Ba,W-codoped polar orthorhombic Hf₀.₅Zr₀.₅O₂ (Pca2₁) with 6.25% Ba and 6.25% W on the cation sites, stress-free, one quasi-random Hf14Zr14Ba2W2O64 cell, uniform polarization reversal with the polar and spacer layers swapping roles | HSE06 on r2SCAN+rVV10 geometries (remark: not checked against measurements) | barrier height for polarization switching 17.6 meV per formula unit
wurtzite AlN with 8.33% Mg and 8.33% Ti on the cation sublattice, (0001) film at -1% biaxial strain, one quasi-random Al40Mg4Ti4N48 cell, uniform polarization reversal through the layered hexagonal structure | r2SCAN meta-GGA (remark: not checked against measurements) | barrier height for polarization switching 400.5 meV per formula unit | reaction energy of polarization switching, E_final − E_initial, without dopant rearrangement 5.8 meV per formula unit | ½ΔP on switching, c-axis component 134.0 μC/cm2